r2SCAN-D4//ωB97X-D3(BJ) predicts that the gas-phase dissociative ionization e⁻ + P(SH)2 → P(SH) + SH⁺ + 2 e⁻ (remark: not checked against measurements; a ground state's spin is unsure) has a thermodynamic threshold energy at 0 K of 13.12 eV.

r2SCAN-D4//ωB97X-D3(BJ) predicts that the gas-phase negative-ion formation process CuO + e⁻ → O⁻ + Cu (remark: not checked against measurements) has a thermodynamic threshold energy at 0 K of 1.67 eV.

PBE0-D3(BJ)//ωB97X-D3(BJ) gives the gas-phase electron-impact dissociative ionization e + Ge(SiCl3)Cl3 → GeCl3⁺ + SiCl3 + 2e (remark: not checked against measurements) a thermodynamic threshold energy at 0 K of 11.36 eV.

r2SCAN-D4//ωB97X-D3(BJ) predicts that the gas-phase dissociative ionization e⁻ + MoMe(CO) → Mo(CO)⁺ + CH3 + 2 e⁻ (remark: not checked against measurements) has a thermodynamic threshold energy at 0 K of 9.05 eV.

PBE0-D3(BJ)//ωB97X-D3(BJ) gives the gas-phase ion-pair formation e⁻ + S(O)H → SH⁺ + O⁻ + e⁻ (remark: not checked against measurements) a thermodynamic threshold energy at 0 K of 13.23 eV.

r2SCAN-D4//ωB97X-D3(BJ) gives the gas-phase dissociative ionization e⁻ + Mg(NMe2)(OH) → Mg(OH)⁺ + NMe2 + 2 e⁻ (remark: not checked against measurements) a thermodynamic threshold energy at 0 K of 10.02 eV.

PBE0-D3(BJ)//ωB97X-D3(BJ) predicts that ion-pair production in the gas phase (e + SiFCl → SiCl⁺ + F⁻ + e) (remark: not checked against measurements) has a thermodynamic threshold energy at 0 K of 10.35 eV.

B2GP-PLYP-D3(BJ)//ωB97X-D3(BJ) gives the dissociative (e,2e) reaction of gas-phase AlFI2 leading to neutral AlI2 and the F⁺ ion (remark: not checked against measurements) a thermodynamic threshold energy at 0 K of 23.75 eV.

ωB97M-V//ωB97X-D3(BJ) predicts that the gas-phase dissociative ionization e⁻ + AlH(CF3) → AlH + CF3⁺ + 2 e⁻ (remark: not checked against measurements) has a thermodynamic threshold energy at 0 K of 10.72 eV.

B2GP-PLYP-D3(BJ)//ωB97X-D3(BJ) predicts that the gas-phase ion-pair formation e⁻ + SnCl2(py) → SnCl(py)⁺ + Cl⁻ + e⁻ (py: pyridine) (remark: not checked against measurements) has a thermodynamic threshold energy at 0 K of 6.25 eV.

r2SCAN-D4//ωB97X-D3(BJ) gives the gas-phase dissociative ionization e⁻ + MoO2(OEt) → MoO2⁺ + OEt + 2 e⁻ (remark: not checked against measurements; a structure keeps a stray imaginary mode) a thermodynamic threshold energy at 0 K of 13.02 eV.

PBE0-D3(BJ)//ωB97X-D3(BJ) gives the gas-phase dissociative ionization e⁻ + IrCp(C4H6) → IrCp + 1,3-C4H6⁺ + 2 e⁻ (ligand: butadiene) (remark: not checked against measurements) a thermodynamic threshold energy at 0 K of 13.48 eV.

PBE0-D3(BJ)//ωB97X-D3(BJ) gives the gas-phase ion-pair formation e⁻ + Mo(iPrCp)H2 → Mo(iPrCp)H⁺ + H⁻ + e⁻ (remark: not checked against measurements; a ground state's spin is unsure) a thermodynamic threshold energy at 0 K of 8.15 eV.

ωB97M-V//ωB97X-D3(BJ) gives the gas-phase ion-pair formation e⁻ + CS → C⁻ + S⁺ + e⁻ (remark: not checked against measurements) a thermodynamic threshold energy at 0 K of 16.41 eV.

B2GP-PLYP-D3(BJ)//ωB97X-D3(BJ) gives the gas-phase ion-pair formation e⁻ + ZrCl3(NHtBu) → ZrCl3⁻ + NHtBu⁺ (rearranged) + e⁻ (remark: not checked against measurements; a ground state's spin is unsure; spin-contaminated) a thermodynamic threshold energy at 0 K of 7.92 eV.

B2GP-PLYP-D3(BJ)//ωB97X-D3(BJ) gives the gas-phase dissociative electron attachment e⁻ + YFCl2 → YCl2 + F⁻ (remark: not checked against measurements) a thermodynamic threshold energy at 0 K of 3.35 eV.